DFT results

formula, symmetry, case, theory, remark, result
EuGe2-type CaSi2, -, "(0001) slab, terminated by a half-occupied layer of Ca, with Si beneath", r2SCAN, -, vacuum work function 2.54 eV
CaAlO(BO3), Ccc2, "(130) slab, O-terminated, with O (out of 3 O), CaAl, AlO, O2B, 2 O (out of 3 O), O and CaB beneath", r2SCAN, -, Δz of surface O (positive away from the slab center) -0.14 Å
ZnSO4, Cmcm, "(112) slab, O-terminated, with O beneath", r2SCAN, -, Δz of surface O (positive away from the slab center) 0.20 Å
Sc3PdPt2In3, P-62m, "(10-10) slab, terminated by a half-occupied layer of ScPdIn, with In beneath", r2SCAN, -, vacuum work function 4.05 eV
TaH2, Fm-3m, "(110) surface, ending in half a plane of TaH2 over TaH2", r2SCAN, -, average surface stress (f_xx + f_yy)/2 (positive in tension) 1.8 N/m
Yb2Sn, P63/mmc, "(0001) slab, Yb-terminated, with YbSn beneath", r2SCAN, -, vacuum work function 2.25 eV
SrCuScSe3, P21/m, "La_{Sr} center, defect formation energy minimized over growth conditions", r2SCAN with HSE06 band edges, -, formation energy with the Fermi level at midgap 0.33 eV
Rb2Pt3S4, Fmmm, Cl on S's site, r2SCAN+rVV10 with HSE06 band edges, -, unpaired electron number in the q = +1 state 0.00; unpaired electron number in the q = 0 state 1; unpaired electron number in the q = -1 state 0.00
Sc5Rh4Si10, P4/mbm, "(221) slab, ScSi4-terminated, with 3 Si beneath", r2SCAN, -, vacuum work function 4.24 eV
ZnAlON, Pmc21, Ni_{Zn} center, r2SCAN with HSE06 band edges, further charges may be stable, emission FWHM at 300 K for electron capture in charge state +1 0.52 eV
Cs3U2O6(PO4), C2/c, "(100) slab, O-terminated, with Cs beneath and, on the other side, O-terminated, with O, O and CsUP beneath", r2SCAN, -, mean specific surface energy 0.47 J m⁻²; energy of filled surface states above the top of the valence band 0.48 eV; directionally averaged mean tensile surface stress f 0.5 N/m
In4AsP3, Amm2, "P vacancy, site 4d at 0 0.25 0.62, in the growth that favours it most", r2SCAN+rVV10 with HSE06 band edges, further charges may be stable, defect formation energy at the valence band maximum (q = -3) 5.93 eV